First-principles data

formula & space group & system & theory & remark & result \\
\hline
tetragonal ordered AlP$_{0.8}$As$_{0.2}$ & I$\bar{4}$m2, No. 119 & - & PET-OMAD-S (machine-learned potential) & - & Voigt–Reuss–Hill shear modulus 41.32 GPa; Young's modulus (Voigt–Reuss–Hill average) 105.7 GPa; elastic stiffness constant C$_{11}$ 143.5 GPa; elastic stiffness constant C$_{12}$ 34.82 GPa; elastic stiffness constant C$_{13}$ 61.06 GPa; elastic stiffness constant C$_{33}$ 116.3 GPa \\
cubic KNa$_{2}$P & Fm$\bar{3}$m, No. 225 & - & PBEsol+D3(BJ) & - & elastic stiffness constant C$_{44}$ 25.02 GPa; Poisson's ratio (Voigt–Reuss–Hill average) 0.202; longitudinal wave velocity of the polycrystalline aggregate 4.973 km s⁻¹; transverse elastic wave velocity in the polycrystal 3.040 km s⁻¹; θ$_{D}$ from the mean sound velocity 360.2 K \\
tetragonal Ca$_{4}$Zn & I4/mmm, No. 139 & - & MS-PBEl & - & calculated bandgap energy 0.00 eV \\
Zn3S2Se & I-4m2 & -1% biaxial strain in the (100) plane & DFT (PBEsol) & - & mean atomic volume 19.9 A^3/atom \\
InAl3Sb2As2 & Cm & - & hybrid DFT (HSE06) & - & calculated minimum direct band gap 0.645 eV \\
triclinic Ag$_{4}$Sn$_{2}$SeS$_{3}$Te$_{2}$ & P1, No. 1 & - & hybrid DFT (HSE06) & - & mean atomic volume 28.2 A^3/atom \\
tetragonal RuCd$_{2}$ & I4/mcm, No. 140 & cell parameters taken from RuSn$_{2}$ & DFT (r2SCAN) & - & basal-plane ρλ 10.19 10⁻¹⁶ Ω m²; ρλ along the c-axis 13.82 10⁻¹⁶ Ω m² \\
trigonal Al$_{3}$PAs$_{2}$ & P3m1, No. 156 & cell parameters taken from Al$_{3}$PSb$_{2}$ & DFT (PBEsol) & without LO-TO splitting & highest Γ-point phonon frequency 372 1/cm \\